DFT results

Within DFT (PBEsol), RbCsAu4AsP in F222, orthorhombic is found to have a volume of 32.4 Å³/atom.

YTi2Ni9 in R-3m, rhombohedral was studied in SevenNet-l3i5 (machine-learned potential), where its volume equals 12.9 Å³/atom.

Within MACE-MPA-0 (machine-learned potential), Fe4Pt4Ni in I4/mmm, tetragonal is found to have a volume of 13.8 Å³/atom.

Within PET-MAD-S 1.6 (machine-learned potential), Ag5Te2Se in C2/c, monoclinic is found to have a volume of 26.5 Å³/atom.

Hf6Si2P in P-62m, hexagonal was studied in r2SCAN meta-GGA, where its volume equals 18.4 Å³/atom.

Within MACE-MPA-0 (machine-learned potential), AgCu3 in P4/mmm, tetragonal is found to have a volume of 13.6 Å³/atom.

Within PET-OMAD-S (machine-learned potential), YPdBi2 in P4/nmm is found to have a volume of 24.3 Å³/atom.

Within DFT (PBEsol), Y2PtGa2 in C2/m, monoclinic is found to have a volume of 20.8 Å³/atom.